Simulation summary

Q: What does r2SCAN+U give for hafnium vanadium oxide (HfV2O6) in C2/m, No. 12 (at 300 K)?
A: The phonon thermal conductivity (κ_ph) is 7.1 W/(m·K), the isotope-pure lattice thermal conductivity (LTC) is 7.1 W/(m·K), the lattice thermal conductivity including grain-boundary scattering (100 nm grains) is 4.7 W/(m·K), the lattice thermal diffusivity (D_lat) is 3.2 mm²/s, the constant-volume heat capacity is 2.24 MJ/(m³ K) and the anharmonic phonon line width in % of frequency (heat-capacity-weighted average) is 2.3.

Task: estimate the DFT-r2SCAN result for BaB2S6 in Cmce, No. 64 (at 600 K).
Answer: phonon thermal conductivity (κ_ph) 1.0 W/(m·K), isotope-pure lattice thermal conductivity (LTC) 1.0 W/(m·K), lattice thermal conductivity including grain-boundary scattering (100 nm grains) 0.90 W/(m·K), lattice thermal diffusivity (D_lat) 0.56 mm²/s, constant-volume heat capacity 1.80 MJ/(m³ K) and anharmonic phonon line width in % of frequency (heat-capacity-weighted average) 7.0

Q: What does DFT-r2SCAN give for LiPrO2 in P21/c (at 300 K)?
A: The phonon thermal conductivity (κ_ph) is 2.9 W/(m·K), the isotope-pure lattice thermal conductivity (LTC) is 2.9 W/(m·K), the lattice thermal conductivity including grain-boundary scattering (100 nm grains) is 2.2 W/(m·K), the lattice thermal diffusivity (D_lat) is 1.1 mm²/s, the constant-volume heat capacity is 2.63 MJ/(m³ K) and the anharmonic phonon line width in % of frequency (heat-capacity-weighted average) is 6.5.

Q: What does r2SCAN+rVV10 give for potassium sodium telluride (KNaTe) in Pnma, No. 62 (at 300 K)?
A: The phonon thermal conductivity (κ_ph) is 1.3 W/(m·K), the isotope-pure lattice thermal conductivity (LTC) is 1.4 W/(m·K), the lattice thermal conductivity including grain-boundary scattering (100 nm grains) is 1.0 W/(m·K), the lattice thermal diffusivity (D_lat) is 1.1 mm²/s, the constant-volume heat capacity is 1.22 MJ/(m³ K) and the anharmonic phonon line width in % of frequency (heat-capacity-weighted average) is 2.5.